First-principles data

[vdW-DF2] purple plague (AuAl2), (311) face, 16.3 Å film (remark: doubtful: it includes the strain energy of another functional's geometry): surface energy γ = 0.99 J m-2
[DFT (r2SCAN)] La3CoAl3Sn2 (P-62m), (10-10) surface, 6.4 Å film: surface energy γ = 0.89 J m-2
[optB88-vdW] CaPd4In2 (P42/mnm), (100) surface, 3.9 Å film (remark: doubtful: it includes the strain energy of another functional's geometry): surface energy γ = 1.24 J m-2
[DFT (LDA)] orthorhombic NiSi (Pnma, no. 62), (001) face, 13.8 Å film (remark: doubtful: it includes the strain energy of another functional's geometry): surface energy γ = 2.25 J m-2
[DFT (PBEsol)] Pb4S3Se (Pmmn, no. 59), (100) face, 10.5 Å film: surface energy γ = 0.53 J m-2
[DFT (PBEsol)] Y5Ir4In (P4/mmm, no. 123), (110) face, 9.4 Å film: surface energy γ = 1.31 J m-2
[DFT (LDA)] Ti4FePd3 (P4/mmm, no. 123), (110) face, 8.0 Å film (remark: doubtful: it includes the strain energy of another functional's geometry): surface energy γ = 2.36 J m-2
[SevenNet-0 (machine-learned potential)] Ba3CrN3 (P63/m, no. 176), (0001) face, 13.5 Å film: surface energy γ = 0.24 J m-2
[DFT (r2SCAN)] MoPt2Cu (P4/mmm, no. 123), (110) face, 3.9 Å film: surface energy γ = 2.34 J m-2
[r2SCAN+SOC] La5SiTe4 (I4/m, no. 87), (001) face, 12.7 Å film (remark: doubtful: it includes the strain energy of another functional's geometry): surface energy γ = 0.48 J m-2
[MACE-MPA-0 (machine-learned potential)] CuZnOS (P3m1, no. 156), (11-20) face, 5.0 Å film: surface energy γ = 0.45 J m-2
[DFT (PBEsol)] RaO (Fm-3m, no. 225), (110) face, 10.0 Å film: surface energy γ = 0.78 J m-2
[DFT (PBEsol)] La5YAg4 (P4/mmm, no. 123), (110) face, 10.6 Å film: surface energy γ = 0.86 J m-2
[PET-MAD-S 1.6 (machine-learned potential)] CsTlTe (P3m1), (11-20) surface, 9.9 Å film: surface energy γ = 0.17 J m-2
[DFT (LDA)] Ni2GaGe2 (Pmmn, no. 59), (010) face, 8.2 Å film (remark: doubtful: it includes the strain energy of another functional's geometry): surface energy γ = 1.10 J m-2
[DFT (r2SCAN)] Fe2P2O7 (C2/m, no. 12), (010) face, 8.0 Å film (remark: doubtful: the cells may differ in a second way, such as a distortion that only some of them made, so their differences needn't come from the stated change): surface energy γ = 0.38 J m-2